Simulation summary

β-Ga2O3 (C2/m), vacancy of Ga, on the Ga site with 4 O neighbours at a mean 1.84 Å, net spin 1 μB at charge -2 and 0 μB at charge -3, in a metastable form at charge -2; HSE06 hybrid DFT (remark: one charge is never the lowest (negative U); such values missed their lab check); emission width at 0 K (electron capture at charge -2) 0.64 eV
anatase TiO2 co-doped with 2 Sc and 1 W on Ti sites per 8 formula units, most stable configuration found, fully relaxed cell, monoclinic Cm, parent anatase axes with a ≤ b, monodomain, constant strain, T = 0 K; r²SCAN+rVV10 with PBEsol's Born charges and ε∞ (remark: this method missed its lab check; functionals disagree on whether it's polar; the cell is polar, so this may be a frozen ferroelectric's response); permittivity between fields of ±1 MV/cm (along a) 77.9; polarization induced by 1 MV/cm (along a) 6.81 μC/cm²; energy density stored at 1 MV/cm (along a) 2.53 J/cm³
SiO2 on the basal planes of 4H-SiC, O atom (bonded to 1 C at 1.48 Å and 1 Si at 1.69 Å with an angle of 120°; 5.1 Å from the defect's centre; 0.6 Å into the amorphous SiO2 from the interface at the C face (000-1) of 4H-SiC) at an O vacancy (charge 0; 1.7 Å into the amorphous SiO2 from the interface at the C face (000-1) of 4H-SiC) in a stack; PBEsol ΔSCF on HSE06 geometries (remark: atoms' shifts narrowly missed their lab check; one small model of the interface); core-level O 1s binding-energy shift (relative to the same atom without the defect) -0.01 eV; initial-state part of the O 1s shift (relative to the same atom without the defect) -0.01 eV; final-state (screening) part of the O 1s shift (relative to the same atom without the defect) 0.00 eV
Si2ON2 (Cmc21), interstitial H; G₀W₀@r²SCAN + r²SCAN relaxation energies (remark: a lower state may be missing; the host's gap may be too narrow; not converged with the cell's size; not checked against measurements); transition level above valence band (+1/-1) 4.34 eV
layered hexagonal AlN (layers constrained to be planar) with 41.7% of the cations replaced by Sc atoms that fill adjacent basal planes one after another, unstrained Al28Sc20N48 supercell; r²SCAN+rVV10 (remark: not checked against measurements); energy relative to the wurtzite phase 7.4 meV per formula unit
Cl-covered Ru(0001) (6.0 Cl atoms per nm² on the terrace), etch step *RuCl + *Cl → RuCl2(g) (the Ru is an adatom, and takes Cl from the terrace), 1.01 nm² supercell; rev-vdW-DF2//r²SCAN+rVV10 (remark: not checked against measurements; its electronic state is in doubt; the open-shell product is less sure); reaction energy (to the separated products) 4.35 eV
Si(CH3)(OC(CH3)(CHC(CH3)(O)))* → SiOC(CH3)(CHC(CH3)(O))* + CH3* on Ni(111); optB88-vdW//rev-vdW-DF2 (remark: not checked against measurements); reaction energy (each species adsorbed separately) 0.72 eV
wurtzite AlN (P6_3mc), C dopant on a N site (C_N), dopant-favourable growth limit, (Δμ_C, Δμ_N) = (0, -2.87) eV with respect to the elements; r²SCAN with HSE06 band edges (remark: not checked against measurements); formation energy with Fermi level at valence band top (charge +2) 1.66 eV; formation energy with Fermi level at valence band top (charge +1) 1.35 eV; formation energy with Fermi level at valence band top (charge 0) 2.21 eV; formation energy with Fermi level at valence band top (charge -1) 4.09 eV; formation energy with Fermi level in mid gap 1.29 eV
inward diffusion of H at the Ir(111) surface, the most weakly bound atom of an adsorbed layer of 15.5 H atoms/nm² (9 per cell), with the others left on the surface, from its most stable site up to 2.15 Å deep to that 2.15 to 4.3 Å deep; r²SCAN+rVV10 on rescaled rev-vdW-DF2 geometries (remark: not checked against measurements); overall barrier (without zero-point energy) 0.56 eV
gas-phase reaction Ga(iPr)3 → GaH(iPr)2 + propene; PBE0-D3(BJ) (remark: not checked against measurements); reaction enthalpy at 298 K 104.0 kJ/mol; reaction entropy at 298 K and 1 bar 192 J/(mol K)
low-density non-crystalline InGaZnO4 (mass density 5.53 g/cm³), Zn atom (bonded to 4 O at 1.93 to 2.10 Å), defect-free quenched configuration #3; HSE06 on r²SCAN geometries (remark: such values missed their lab check; a learned potential made the glass); quadrupole coupling C_Q of ⁶⁷Zn 21.6 MHz
the gas-phase dissociative ionization e⁻ + BFBr → BF⁺ + Br + 2 e⁻; CCSD(T)//ωB97X-D3(BJ) (remark: not checked against measurements); thermochemical threshold energy at 0 K 13.03 eV
(10-10)-plane 180° domain wall of wz-BN, zigzag IDB*; r²SCAN+rVV10 (remark: this method missed its lab check); expansion across the wall 3 pm
an N dangling bond (backed by two Si) near the interface of Si3N4 on the polar faces of GaN, 2.4 Å into the amorphous Si3N4 from interface 2, the N face, (000-1), of GaN against Si3N4, total charge +1, reaction: N-H + H on an anion → bare N + H2; HISS + transition-state theory with a kT/h prefactor (remark: one path at one site in one model; not checked against measurements); log10 of the zero-point-corrected forward rate per second (at 125 °C) -26.2; log10 of the zero-point-corrected forward rate per second (at 400 °C) -10.0
gas-phase dissociative electron attachment e⁻ + SnCl(OMe) → Sn(OMe)⁻ + Cl; B2GP-PLYP-D3(BJ)//ωB97X-D3(BJ) (remark: not checked against measurements); thermochemical threshold energy at 0 K 3.29 eV
amorphous Si3N4 with NH2 and NH (rearranged configuration), recoil ejection of H from the surface, 1.16 nm² slab at 0 K, outermost H with 1 bond to substrate N, launched at 5.724 eV along the outward normal, single run; r²SCAN molecular dynamics (remark: a learned potential made the glass); greatest force pulling the H back 5.45 eV/Å; rise of the H at the greatest force 0.53 Å; angle of its flight from the normal (as the H comes clear) 45 degrees; kinetic energy of its lateral motion (as the H comes clear) 0.21 eV; kinetic energy of the slab (as the H comes clear) 0.24 eV; largest displacement in the slab (as the H comes clear) 0.74 Å
F adatom on free-standing monolayer GaTe; r²SCAN+rVV10 (remark: the same atoms are lower as another defect; not checked against measurements); binding energy of the free neutral atom to the sheet (positive if bound) 2.45 eV
gas-phase reaction W(CO)5 → W(CO)4 + CO; PBE0-D3(BJ); W-C distance to the leaving ligand in the reactant 2.040 Å; total Wiberg-Mayer bond order to the leaving ligand 0.85; relaxed force constant of the bond that breaks 238 N/m; Bader charge on the leaving ligand in the reactant -0.28 e; electronic dissociation energy to unrelaxed fragments 222 kJ/mol
substitutional Si at the Al site 2.2 Å below the Al/Ir-terminated IrAl(110) surface; rev-vdW-DF2; height of Si above the clean surface's top atoms -2.22 Å; displacement of Si from the lattice site 0.03 Å; distance from Si to the nearest Ir 2.42 Å; Bader charge of Si 1.23 e; largest displacement of a host atom 0.07 Å
the reaction N(CH3)2* → CH3NCH2* + H* on N/Ti-terminated TiN(100); RPBE//rev-vdW-DF2 (remark: the saddle has no imaginary mode on a rigid slab); activation barrier from the adsorbed reactant 1.14 eV
Rh (Fm-3m); RPBE on rescaled r²SCAN geometries (remark: not checked against measurements); bulk ballistic conductance per area at 300 K (along [10-1]) 2.26 ×10¹⁵ S/m²
amorphous SiO2 with 4.1 OH per 100 Å² of surface, inhibitor layer of benzotriazole (bound by benzotriazole + OH* → C6H4N3* + H2O), surface cell area 1.45 nm²; HSE06-D3(BJ)//r²SCAN+rVV10 (remark: r2SCAN+rVV10 missed its lab check on layers' densities and losses; one patch of a glass that a learned potential made; the full layer is unfavourable at 200 °C and 100 Pa; the slab has a lower form); reaction energy per added molecule (from 1.4 to 2.1 per nm²) 0.50 eV; reaction energy per added molecule (from 2.1 to 2.8 per nm²) 0.73 eV
oxygen vacancy (V_O) in the vicinity of the HfO2/Si(001) interface, 4.2 Å into the amorphous HfO2 from interface 2, the lower (001) face of Si against HfO2, at a site bonded to 3 Hf, Fermi level at the VBM of Si, against O2 molecules; HISS (remark: one site in one model; not checked against measurements); formation energy (charge +1) 5.87 eV; formation energy (charge 0) 7.01 eV
isolated Na⁰–Sr⁰ atom pair, pair energy minus the sum of the isolated-atom energies, lowest state found; scalar-relativistic Hartree-Fock (remark: not checked against measurements); interaction energy (0.2 Å apart) 8008.5 eV; interaction energy (0.25 Å apart) 5023.6 eV; interaction energy (0.3 Å apart) 3287.6 eV; interaction energy (0.35 Å apart) 2242.2 eV; interaction energy (0.4 Å apart) 1593.0 eV; interaction energy (0.45 Å apart) 1173.8 eV